DD-RSH-CAM gives Re_Hf in hafnium orthosilicate (I4_1/amd, no. 141) a zero-phonon line energy E_ZPL for capture of an electron by the defect with charge +1 of 5.15 eV, a d_FC (electron capture, initial charge state +1) of 1.94 eV, an average phonon energy for electron capture in charge state +1 of 71 meV, a lower bound to the Huang-Rhys S factor for electron capture at a centre in charge state +1 of 27.2, a classical ΔE_b for nonradiative electron capture at charge +1 of 1.34 eV and an E_em (radiative e⁻ capture, initial charge +1) of 3.22 eV.